DFT (r2SCAN) run on cubic RhIrAl2 [Fm-3m] finished: imaginary part of the interband dielectric function at 0.5 eV = 23, imaginary part of the interband dielectric function at 0.75 eV = 27, imaginary part of the interband dielectric function at 1 eV = 25, imaginary part of the interband dielectric function at 1.25 eV = 23, imaginary part of the interband dielectric function at 1.5 eV = 20, imaginary part of the interband dielectric function at 2 eV = 15
DFT (r2SCAN) run on Y3PdSn3Ge2 [P-62m] finished: imaginary part of the interband dielectric function at 3 eV = 15, imaginary part of the interband dielectric function at 5 eV = 8.4
DFT (r2SCAN) run on tetragonal Nb3PdAu [I4mm] finished: imaginary part of the interband dielectric function at 3 eV = 22, imaginary part of the interband dielectric function at 5 eV = 13
DFT (r2SCAN) run on tetragonal Mg2CuAu4 [I4/mmm] finished: imaginary part of the interband dielectric function at 0.5 eV = 125, imaginary part of the interband dielectric function at 0.75 eV = 72, imaginary part of the interband dielectric function at 1 eV = 41, imaginary part of the interband dielectric function at 1.25 eV = 22, imaginary part of the interband dielectric function at 1.5 eV = 17, imaginary part of the interband dielectric function at 2 eV = 12
DFT (r2SCAN) run on ScMg2Co [P4mm] finished: imaginary part of the interband dielectric function at 3 eV = 13, imaginary part of the interband dielectric function at 5 eV = 4.8
DFT (r2SCAN) run on orthorhombic HfTaMo [Imma] finished: imaginary part of the interband dielectric function at 3 eV = 19, imaginary part of the interband dielectric function at 5 eV = 8.9
DFT (r2SCAN) run on cubic Nb6SnBi [Pm-3] finished: imaginary part of the interband dielectric function at 0.5 eV = 69, imaginary part of the interband dielectric function at 0.75 eV = 54, imaginary part of the interband dielectric function at 1 eV = 37, imaginary part of the interband dielectric function at 1.25 eV = 38, imaginary part of the interband dielectric function at 1.5 eV = 38, imaginary part of the interband dielectric function at 2 eV = 26
DFT (r2SCAN) run on tetragonal La6AgAl [I4/mmm] finished: imaginary part of the interband dielectric function at 3 eV = 8.4, imaginary part of the interband dielectric function at 5 eV = 4.0
DFT (r2SCAN) run on orthorhombic Fe3Al2Si4 [Cmcm] finished: imaginary part of the interband dielectric function at 3 eV = 14, imaginary part of the interband dielectric function at 5 eV = 21
DFT (r2SCAN) run on tetragonal W2CoRh [I4/mmm] finished: imaginary part of the interband dielectric function at 3 eV = 24, imaginary part of the interband dielectric function at 5 eV = 13
DFT (r2SCAN) run on ErRhGa [Pnma] finished: imaginary part of the interband dielectric function at 0.5 eV = 55, imaginary part of the interband dielectric function at 0.75 eV = 44, imaginary part of the interband dielectric function at 1 eV = 44, imaginary part of the interband dielectric function at 1.25 eV = 30, imaginary part of the interband dielectric function at 1.5 eV = 26, imaginary part of the interband dielectric function at 2 eV = 16
DFT (r2SCAN) run on tetragonal Ba4IrAu [I4/mcm] finished: imaginary part of the interband dielectric function at 0.5 eV = 59, imaginary part of the interband dielectric function at 0.75 eV = 38, imaginary part of the interband dielectric function at 1 eV = 28, imaginary part of the interband dielectric function at 1.25 eV = 15, imaginary part of the interband dielectric function at 1.5 eV = 10, imaginary part of the interband dielectric function at 2 eV = 6.4
DFT (r2SCAN) run on tetragonal SrLaRh5As2 [P4/mmm] finished: imaginary part of the interband dielectric function at 3 eV = 8.9, imaginary part of the interband dielectric function at 5 eV = 6.8
DFT (r2SCAN) run on Ag6Zn2Al3 [R-3m] finished: imaginary part of the interband dielectric function at 3 eV = 6.1, imaginary part of the interband dielectric function at 5 eV = 3.1
DFT (r2SCAN) run on tetragonal La3Au2Zn [P4/mmm] finished: imaginary part of the interband dielectric function at 3 eV = 5.5, imaginary part of the interband dielectric function at 5 eV = 9.3
DFT (r2SCAN) run on monoclinic Y6PS5 [C2/m] finished: imaginary part of the interband dielectric function at 3 eV = 1.2, imaginary part of the interband dielectric function at 5 eV = 4.8
DFT (r2SCAN) run on tetragonal Ru4ZnSi3 [P4/mmm] finished: imaginary part of the interband dielectric function at 3 eV = 19, imaginary part of the interband dielectric function at 5 eV = 8.2
DFT (r2SCAN) run on Hf2TiInC [P4/mmm] finished: imaginary part of the interband dielectric function at 3 eV = 24, imaginary part of the interband dielectric function at 5 eV = 8.3
DFT (r2SCAN) run on tetragonal Mg2AgIn [P4/mmm] finished: imaginary part of the interband dielectric function at 3 eV = 6.4, imaginary part of the interband dielectric function at 5 eV = 1.5
DFT (r2SCAN) run on LaCuAsF [P4/nmm] finished: imaginary part of the interband dielectric function at 0.5 eV = 7.0, imaginary part of the interband dielectric function at 0.75 eV = 4.5, imaginary part of the interband dielectric function at 1 eV = 3.2, imaginary part of the interband dielectric function at 1.25 eV = 2.5, imaginary part of the interband dielectric function at 1.5 eV = 2.1, imaginary part of the interband dielectric function at 2 eV = 9.8
DFT (r2SCAN) run on tetragonal YIrGaAl4 [P4/mmm] finished: imaginary part of the interband dielectric function at 0.5 eV = 26, imaginary part of the interband dielectric function at 0.75 eV = 25, imaginary part of the interband dielectric function at 1 eV = 22, imaginary part of the interband dielectric function at 1.25 eV = 21, imaginary part of the interband dielectric function at 1.5 eV = 23, imaginary part of the interband dielectric function at 2 eV = 17
DFT (r2SCAN) run on trigonal ordered Sr0.5Ca0.5AuAl [P-3m1] finished: imaginary part of the interband dielectric function at 3 eV = 3.9, imaginary part of the interband dielectric function at 5 eV = 5.6
DFT (r2SCAN) run on tetragonal YZr2Rh [P4mm] finished: imaginary part of the interband dielectric function at 0.5 eV = 71, imaginary part of the interband dielectric function at 0.75 eV = 45, imaginary part of the interband dielectric function at 1 eV = 37, imaginary part of the interband dielectric function at 1.25 eV = 34, imaginary part of the interband dielectric function at 1.5 eV = 33, imaginary part of the interband dielectric function at 2 eV = 21
DFT (r2SCAN) run on La2Au4SnBi [P-3m1] finished: imaginary part of the interband dielectric function at 3 eV = 14, imaginary part of the interband dielectric function at 5 eV = 6.8
DFT (r2SCAN) run on orthorhombic CaMg6Ni6 [Immm] finished: imaginary part of the interband dielectric function at 3 eV = 16, imaginary part of the interband dielectric function at 5 eV = 3.5
DFT (r2SCAN) run on Hf5Al3C [P63/mcm] finished: imaginary part of the interband dielectric function at 0.5 eV = 36, imaginary part of the interband dielectric function at 0.75 eV = 36, imaginary part of the interband dielectric function at 1 eV = 29, imaginary part of the interband dielectric function at 1.25 eV = 27, imaginary part of the interband dielectric function at 1.5 eV = 25, imaginary part of the interband dielectric function at 2 eV = 18
DFT (r2SCAN) run on orthorhombic ScCu [Cmcm] finished: imaginary part of the interband dielectric function at 0.5 eV = 93, imaginary part of the interband dielectric function at 0.75 eV = 64, imaginary part of the interband dielectric function at 1 eV = 36, imaginary part of the interband dielectric function at 1.25 eV = 34, imaginary part of the interband dielectric function at 1.5 eV = 21, imaginary part of the interband dielectric function at 2 eV = 10
DFT (r2SCAN) run on SrNiRuB2 [I-4m2] finished: imaginary part of the interband dielectric function at 0.5 eV = 20, imaginary part of the interband dielectric function at 0.75 eV = 44, imaginary part of the interband dielectric function at 1 eV = 32, imaginary part of the interband dielectric function at 1.25 eV = 19, imaginary part of the interband dielectric function at 1.5 eV = 16, imaginary part of the interband dielectric function at 2 eV = 15
DFT (r2SCAN) run on LaNi2Al [P63/mmc] finished: imaginary part of the interband dielectric function at 3 eV = 11, imaginary part of the interband dielectric function at 5 eV = 6.4
DFT (r2SCAN) run on Pt3AuZn8 [I4/mmm] finished: imaginary part of the interband dielectric function at 3 eV = 7.2, imaginary part of the interband dielectric function at 5 eV = 4.1
DFT (r2SCAN) run on Sc4Ir7Ga6 [Im-3m] finished: imaginary part of the interband dielectric function at 0.5 eV = 99, imaginary part of the interband dielectric function at 0.75 eV = 66, imaginary part of the interband dielectric function at 1 eV = 32, imaginary part of the interband dielectric function at 1.25 eV = 20, imaginary part of the interband dielectric function at 1.5 eV = 14, imaginary part of the interband dielectric function at 2 eV = 12
DFT (r2SCAN) run on cubic ZrTiMoCu [F-43m] finished: imaginary part of the interband dielectric function at 3 eV = 20, imaginary part of the interband dielectric function at 5 eV = 9.9